DFT results

| compound | symmetry | functional | result |
|---|---|---|---|
| SnZnRbCl5 | #15 | r2SCAN+rVV10 | electrons per atom (filled shells, Sn 5p) 1.3; electrons per atom (filled shells, Cl 3p) 5.6; band centre from the valence band top (filled shells, Cl 3p) -2.83 eV |
| InPt4PdGe | #123 | r2SCAN meta-GGA | electrons per atom (filled shells, Pd 4d) 9.3; band centre from the Fermi level (filled shells, Pd 4d) -2.61 eV; electrons per atom (filled shells, Pt 5d) 9.0; band centre from the Fermi level (filled shells, Pt 5d) -3.04 eV; electrons per atom (filled shells, In 5s) 1.1; band centre from the Fermi level (filled shells, In 5s) -6.47 eV |
| Cs2PbC2O6 | #166 | r2SCAN meta-GGA | electrons per atom (filled shells, Cs 5p) 5.9; band centre from the valence band top (filled shells, Cs 5p) -6.85 eV; electrons per atom (filled shells, Pb 6s) 1.9; band centre from the valence band top (filled shells, Pb 6s) -5.53 eV; electrons per atom (filled shells, Pb 6p) 0.8; band centre from the valence band top (filled shells, Pb 6p) -5.01 eV |
| Hf2FeB2 | P4/mbm | r2SCAN meta-GGA | electrons per atom (filled shells, Hf 5d) 3.0; band centre from the Fermi level (filled shells, Hf 5d) -2.86 eV; electrons per atom (filled shells, Fe 3d) 6.8; band centre from the Fermi level (filled shells, Fe 3d) -1.74 eV; electrons per atom (filled shells, B 2p) 2.6; band centre from the Fermi level (filled shells, B 2p) -3.16 eV |
| AuRhNi2Sc4 | #166 | r2SCAN meta-GGA | electrons per atom (filled shells, Au 5d) 9.5; band centre from the Fermi level (filled shells, Au 5d) -5.57 eV |
| Pt4La2GeSi3 | #115 | r2SCAN meta-GGA | electrons per atom (filled shells, Ge 4s) 1.4; band centre from the Fermi level (filled shells, Ge 4s) -9.34 eV; electrons per atom (filled shells, Ge 4p) 2.7; band centre from the Fermi level (filled shells, Ge 4p) -3.94 eV; electrons per atom (filled shells, Si 3p) 2.8; band centre from the Fermi level (filled shells, Si 3p) -3.92 eV |
| Hf3TiIn4 | Pmna | r2SCAN meta-GGA | electrons per atom (filled shells, Hf 5d) 3.1; band centre from the Fermi level (filled shells, Hf 5d) -1.70 eV; electrons per atom (filled shells, Ti 3d) 2.8; band centre from the Fermi level (filled shells, Ti 3d) -1.17 eV; electrons per atom (filled shells, In 5s) 1.0; band centre from the Fermi level (filled shells, In 5s) -6.06 eV |
| Zn5Pt3 | #65 | r2SCAN meta-GGA | electrons per atom (filled shells, Pt 5d) 9.3; band centre from the Fermi level (filled shells, Pt 5d) -3.75 eV; electrons per atom (filled shells, Zn 3d) 10; band centre from the Fermi level (filled shells, Zn 3d) -7.81 eV |
| Zr3Hf2Sb3 | #193 | r2SCAN meta-GGA | electrons per atom (filled shells, Hf 5d) 3.4; band centre from the Fermi level (filled shells, Hf 5d) -2.41 eV; electrons per atom (filled shells, Zr 4d) 3.2; band centre from the Fermi level (filled shells, Zr 4d) -2.04 eV; electrons per atom (filled shells, Sb 5s) 1.4; band centre from the Fermi level (filled shells, Sb 5s) -10.70 eV |
| Mg3Au2Bi | P4/mmm | r2SCAN meta-GGA | electrons per atom (filled shells, Au 5d) 9.8; band centre from the Fermi level (filled shells, Au 5d) -5.13 eV; electrons per atom (filled shells, Bi 6s) 1.9; band centre from the Fermi level (filled shells, Bi 6s) -11.09 eV; electrons per atom (filled shells, Bi 6p) 3.8; band centre from the Fermi level (filled shells, Bi 6p) -3.04 eV |
| IrTcCeSi2 | #119 | r2SCAN meta-GGA | electrons per atom (filled shells, Ir 5d) 8.0; band centre from the Fermi level (filled shells, Ir 5d) -3.34 eV; electrons per atom (filled shells, Si 3p) 2.7; band centre from the Fermi level (filled shells, Si 3p) -3.63 eV |
| CaSr6H12 | #148 | r2SCAN meta-GGA | electrons per atom (filled shells, H 1s) 1.6; band centre from the Fermi level (filled shells, H 1s) -4.17 eV |
| PtNi2 | #63 | r2SCAN meta-GGA | electrons per atom (filled shells, Ni 3d) 8.8; band centre from the Fermi level (filled shells, Ni 3d) -2.18 eV; electrons per atom (filled shells, Pt 5d) 9.0; band centre from the Fermi level (filled shells, Pt 5d) -3.91 eV |
| Y3CeN4 | #65 | r2SCAN meta-GGA | electrons per atom (filled shells, Ce 5d) 1.7; band centre from the Fermi level (filled shells, Ce 5d) -3.29 eV; electrons per atom (filled shells, Ce 4f) 1.0; band centre from the Fermi level (filled shells, Ce 4f) -1.19 eV; electrons per atom (filled shells, Y 4d) 1.4; band centre from the Fermi level (filled shells, Y 4d) -3.05 eV |
| YLaCs2Se4 | #10 | r2SCAN+rVV10 | electrons per atom (filled shells, Se 4p) 4.9; band centre from the valence band top (filled shells, Se 4p) -1.24 eV |
| SnAgSc | #189 | r2SCAN meta-GGA | electrons per atom (filled shells, Sn 5p) 3.5; band centre from the Fermi level (filled shells, Sn 5p) -2.78 eV |
| PtPd2I6 | #12 | r2SCAN+rVV10 | electrons per atom (filled shells, Pd 4d) 9.1; band centre from the valence band top (filled shells, Pd 4d) -2.48 eV; electrons per atom (filled shells, Pt 5d) 8.9; band centre from the valence band top (filled shells, Pt 5d) -2.21 eV; electrons per atom (filled shells, I 5p) 5.1; band centre from the valence band top (filled shells, I 5p) -2.77 eV |
| La3Ni4 | Cmcm | r2SCAN meta-GGA | electrons per atom (filled shells, La 5d) 2.5; band centre from the Fermi level (filled shells, La 5d) -2.17 eV; electrons per atom (filled shells, La 4f) 0.2; band centre from the Fermi level (filled shells, La 4f) -1.71 eV; electrons per atom (filled shells, Ni 3d) 8.8; band centre from the Fermi level (filled shells, Ni 3d) -1.86 eV |
| Zn3CuLa2Ge4 | #115 | r2SCAN meta-GGA | electrons per atom (filled shells, Zn 3d) 9.9; band centre from the Fermi level (filled shells, Zn 3d) -8.16 eV; electrons per atom (filled shells, Ge 4s) 1.5; band centre from the Fermi level (filled shells, Ge 4s) -8.95 eV; electrons per atom (filled shells, Ge 4p) 3.3; band centre from the Fermi level (filled shells, Ge 4p) -3.33 eV |
| CoZnGe | P4/nmm | r2SCAN meta-GGA | electrons per atom (filled shells, Co 3d) 8.1; band centre from the Fermi level (filled shells, Co 3d) -1.89 eV; electrons per atom (filled shells, Zn 3d) 9.9; band centre from the Fermi level (filled shells, Zn 3d) -7.58 eV; electrons per atom (filled shells, Ge 4s) 1.6; band centre from the Fermi level (filled shells, Ge 4s) -9.21 eV |
| Cs2Br3Cl6 | #15 | r2SCAN+rVV10 | electrons per atom (filled shells, Cs 5p) 6.0; band centre from the valence band top (filled shells, Cs 5p) -6.55 eV; electrons per atom (filled shells, Br 4p) 4.8; band centre from the valence band top (filled shells, Br 4p) -2.39 eV; electrons per atom (filled shells, Cl 3p) 5.4; band centre from the valence band top (filled shells, Cl 3p) -1.69 eV |
| Zn3TiZr4 | #123 | r2SCAN meta-GGA | electrons per atom (filled shells, Zr 4d) 3.4; band centre from the Fermi level (filled shells, Zr 4d) -1.48 eV; electrons per atom (filled shells, Ti 3d) 2.9; band centre from the Fermi level (filled shells, Ti 3d) -0.94 eV; electrons per atom (filled shells, Zn 3d) 9.9; band centre from the Fermi level (filled shells, Zn 3d) -7.17 eV |
| LaY2Se4 | Cmcm | r2SCAN+rVV10 | electrons per atom (filled shells, La 5d) 1.8; electrons per atom (filled shells, La 4f) 0.2; band centre from the Fermi level (filled shells, La 4f) -2.98 eV; electrons per atom (filled shells, Y 4d) 1.9; electrons per atom (filled shells, Se 4p) 4.6; band centre from the Fermi level (filled shells, Se 4p) -4.48 eV |
| IrCoTlCl6 | #5 | r2SCAN+U+rVV10 | electrons per atom (filled shells, Tl 6s) 2.0; band centre from the valence band top (filled shells, Tl 6s) -3.78 eV; electrons per atom (filled shells, Tl 6p) 0.7; electrons per atom (filled shells, Co 3d) 7.2; band centre from the valence band top (filled shells, Co 3d) -3.85 eV; electrons per atom (filled shells, Ir 5d) 7.4 |